{"formula": "Zn₂Mg₂S₃Se", "sg": "P3m1", "case": "-1.6% (0001) biaxial strain", "xc": "PBEsol", "elastic strain energy [meV per atom]": 4.278, "mean in-plane stress (negative in compression) [GPa]": -1.917}